Fe₂Co₂Ni in I4mm, #107 by HSE06 hybrid DFT => net spin moment 2.05 μB/atom
La₃Co₃Sb in P6₃/m, #176, (0001) slab, 8.5 Å thick layer by r2SCAN meta-GGA => net spin moment 0.12 μB/atom
LaCoNiAs₂, slab cut parallel to the (100) plane, about 8 Å thick, with cerium in place of the outermost lanthanum by GGA-PBEsol (remark: doubtful) => net spin moment 0.03 μB/atom
TiHg in P4/mmm, #123 by vdW-DF-cx (remark: doubtful) => net spin moment 0.37 μB/atom
Mn5Al in Cmmm, (100) surface, 3.9 Å film by GGA-PBEsol (remark: doubtful) => net spin moment 0.19 μB/atom
HfFeRhAl in F-43m, (110) surface, 8.6 Å film by r2SCAN meta-GGA => net spin moment 0.24 μB/atom
BaMnAs₂O₈ in C2/m, #12 by PBEsol+SOC (remark: not the ground state) => net spin moment 0.25 μB/atom
Co₃Zn in P4/mmm, #123, (110) slab, 8.9 Å thick layer by DFT-LDA => net spin moment 1.13 μB/atom